Task: estimate the DD-r²SCAN result for Ca at an interstitial site in diamond cubic Si in Fd-3m (lowest formation energy configuration for each q).
Answer: triply degenerate eigenvalue of the elastic dipole tensor (q = +2, E_F = E_v, > 0 for dilatation of the crystal) 15.0 eV